Calculated properties

formula  case  theory  remark  adsorption energy before reaction (negative if bound) [eV]  reaction energy (from the separated reactants to the separated products) [eV]  reaction energy (from the separated reactants to the separated products, at the best site found) [eV]  reaction energy (from the separated reactants to the adsorbed products, before desorption) [eV]  desorption energy of the gaseous product [eV]
(101) face of α-cristobalite (SiO2) bearing 4.9 single silanols (≡Si–OH) per square nanometre  reaction O-SiCl3* + H2O2 → O-SiCl2(OOH)* + HCl (co-reactant's ligand exchange; following O-H* + SiCl4 → O-SiCl3* + HCl; the grafted Si is bonded to one O of the surface), 1.63 nm² cell  rev-vdW-DF2//r²SCAN+rVV10  not checked against measurements  -0.62  -0.03  -0.31  -0.49  0.46